{"formula": "RhIr2", "sg": "I4/mmm, No. 139", "xc": "HSE06", "density of states within about 0.2 eV of the Fermi level [states/eV per atom]": 0.735, "mean Fermi velocity [10⁵ m/s]": 7.652}